Calculated properties

Hg$_{2}$In$_{2}$MgSr (P$\bar{3}$m1, trigonal) by r²SCAN+SOC => computed band gap 0.00 eV
Ge$_{2}$O$_{12}$Y$_{5}$ (C2/m, monoclinic) by BEEF-vdW => cell volume per atom 13.1 Å3/atom
InO$_{3}$Sb (Pnma, orthorhombic) by r2SCAN => average electron effective mass 0.69 m_e
MgS$_{2}$Zn (P1, triclinic), ordered variant in P1 by mTASK => computed band gap 4.73 eV